dissociation of adsorbed CH3CCHCCH2 into CH3CCHCCH* and H* on Al-terminated Ni2Al3(10-11) by rev-vdW-DF2 => C-H distance in the transition state (breaking bond) 1.74 Å, magnitude of the transition state's imaginary frequency (rigid slab) 758 cm-1, net Bader charge on the adsorbate in the transition state -3.13 e, zero-point correction to the forward barrier -0.15 eV